{"compound": "Zr3Nb3Sn2Pb", "space_group": "P-62m", "method": "PBEsol+DMFT", "maximum PM-phase persistent d-shell moment [Bohr magnetons]": 0.338, "max. instantaneous d moment [Bohr magnetons]": 1.818, "quasiparticle mass enhancement": 1.184}
{"compound": "TlKI2", "space_group": "R-3m, No. 166", "system": "Pb_Tl, 1 out of 7", "method": "DFT (PBEsol)", "remark": "doubtful: the moment doesn't fit the electron count, so bands are partly filled on this k-mesh", "net magnetic moment of the simulation cell (spin only) [Bohr magnetons]": 0.507, "largest atomic spin magnetic moment [Bohr magnetons]": 0.190}
{"compound": "TaNb6In", "space_group": "Pm-3", "system": "neutral N interstitial, 32-atom cell", "method": "r2SCAN meta-GGA", "density of states within about 0.4 eV of the Fermi energy [states/eV per atom]": 0.825}
{"compound": "CuIr2Ti", "space_group": "P4/mmm, No. 123", "system": "v_Ir⁰, 32-site supercell, all Δμ = 0 relative to the elemental phases", "method": "r2SCAN meta-GGA", "defect formation enthalpy ΔHf [eV]": 1.99}
{"compound": "purple plague (gold dialuminide)", "space_group": "Fm-3m, No. 225", "system": "Pt_Al, 1 out of 16", "method": "DFT-LDA", "density of states within about 0.4 eV of the Fermi energy [states/eV per atom]": 0.341}
{"compound": "Zn6Au2CaSr3", "space_group": "Pm, No. 6", "method": "DFT (PBEsol)", "mean atomic volume [Å3/atom]": 22.0}
{"compound": "AlZr4N2", "space_group": "Cmcm, No. 63", "system": "P_N, 12.5% P doping", "method": "DFT (PBEsol)", "density of states within about 0.4 eV of the Fermi energy [states/eV per atom]": 0.426}
{"compound": "InIr4Y5", "space_group": "P4/mmm, No. 123", "method": "r2SCAN meta-GGA", "a-axis length [angstrom]": 3.355, "unit cell dimension c [angstrom]": 18.91, "calculated density [g/cm^3]": 10.36, "⟨dNN⟩ [angstrom]": 2.985, "minimum distance between any two atoms [angstrom]": 2.926}
{"compound": "InTi2N MAX phase", "system": "(11-20) face, 7.6 Å slab", "method": "DFT-LDA", "density of states within about 0.2 eV of the Fermi energy [states/eV per atom]": 0.659}
{"compound": "B2 YbZn", "space_group": "Pm-3m", "system": "Al substituting for Zn, 1 in 16", "method": "HSE12s", "remark": "doubtful", "density of states within about 0.4 eV of the Fermi energy [states/eV per atom]": 0.505}
{"compound": "Zr2TiNb3N6", "space_group": "P3m1", "system": "neutral Zr vacancy (site 1 of 2), 48-atom cell", "method": "r2SCAN meta-GGA", "density of states within about 0.4 eV of the Fermi energy [states/eV per atom]": 0.361}
{"compound": "Co3CuAl3", "space_group": "R3m", "system": "Hg substituting for Al (next to 6 Al and 6 Co), 8.33% Hg", "method": "DFT (PBEsol)", "density of states within about 0.4 eV of the Fermi energy [states/eV per atom]": 0.763, "spin polarization near the Fermi level [%]": -37.94, "largest atomic spin magnetic moment [Bohr magnetons]": 1.731}
{"compound": "Ga3Mn", "space_group": "P4_2/mnm, No. 136", "system": "(100) face, 12.3 Å slab", "method": "DFT (PBEsol)", "net spin moment [μB/atom]": 0.21}
{"compound": "2H-moly disulfide", "system": "Pt_Mo, 1 out of 8", "method": "HSE06 hybrid DFT", "remark": "doubtful: it includes the strain energy of another functional's geometry", "substitution energy [eV]": 4.81}
{"compound": "Mg5Pd", "space_group": "P4/mmm", "system": "neutral Mg-on-Pd antisite, 24-atom cell", "method": "r2SCAN+SOC", "density of states within about 0.4 eV of the Fermi energy [states/eV per atom]": 0.360}
{"compound": "BiY3Te2", "space_group": "C2/m, No. 12", "method": "PET-OMAD-S (machine-learned potential)", "compression modulus [GPa]": 61}